Simulation summary

## V2MoSi in Ama2, neutral Si vacancy, 32-atom cell
r2SCAN+SOC results
N(E) within ~0.4 eV of E$_F$: 0.877 states/eV per atom

## TaAlSe$_4$ in P2/m
rev-vdW-DF2 results
N(E) within ~0.4 eV of E$_F$: 0.234 states/eV per atom

## Ag$_7$Au$_4$ in P$\bar{6}$m2
PBEsol results
N(E) within ~0.4 eV of E$_F$: 0.277 states/eV per atom

## Sn$_3$Cu$_{10}$Li$_2$Y$_6$Ge$_9$ in P1, dopants on nearby sites
vdW-DF2 results
N(E) within ~0.4 eV of E$_F$: 0.330 states/eV per atom

## ScPt2 in Fddd, Zn substituting for Pt (next to 6 Pt and 6 Sc), 1 in 16
optB88-vdW results
N(E) within ~0.4 eV of E$_F$: 0.286 states/eV per atom

## BiPd$_9$Fe$_2$ in P4/mmm, copper dopant on a palladium site (site 2 of 4), site fraction 1/18
r2SCAN results
N(E) within ~0.4 eV of E$_F$: 0.631 states/eV per atom
spin polarization near E$_F$: -45.44 %
total spin magnetic moment of the cell: 18.03 μB
largest atomic spin magnetic moment: 3.538 μB

## PtZrSi$_2$ in Cmcm
r2SCAN+D3(BJ)-ATM+SOC results
N(E) within ~0.4 eV of E$_F$: 0.235 states/eV per atom

## PtTi$_3$Se$_6$ in R$\bar{3}$, neutral oxygen in an interstitial position, 30-site supercell
r2SCAN-L results
remark: doubtful: the average over energy may be far from the value at the Fermi level itself, and can even change the other way
N(E) within ~0.4 eV of E$_F$: 0.524 states/eV per atom